According to r²SCAN, K2Mn2US6 [C2/m] has a spontaneous magnetization of 0.43 T and a spin polarization ratio at the Fermi level of 100 %.
According to r²SCAN, Fe8Co [I4/mmm] has a spontaneous magnetization of 2.56 T and a spin polarization ratio at the Fermi level of -66 %.
At the r²SCAN level, V2Ni4Pt3 [P-1] shows a spontaneous magnetization of 0.10 T and a spin polarization ratio at the Fermi level of -29 %.
According to r²SCAN, MgPt3(SO4)6 [R3] has a spontaneous magnetization of 0.053 T.
According to r²SCAN, Ba6InGa2 [Immm] has a spontaneous magnetization of 0.029 T and a spin polarization ratio at the Fermi level of 23 %.
At the r2SCAN+U+rVV10 level, CsScVI6 [P312] shows a spontaneous magnetization of 0.086 T.
According to r²SCAN, MnPa2Se6 [P21/c] has a spontaneous magnetization of 0.27 T.
At the r2SCAN+U level, vanadium ferrite [C2/m] shows a spontaneous magnetization of 0.15 T. Experimentally, Fe2VO4 (spinel, Fd-3m) has a saturation moment per atom of 0.103 μB.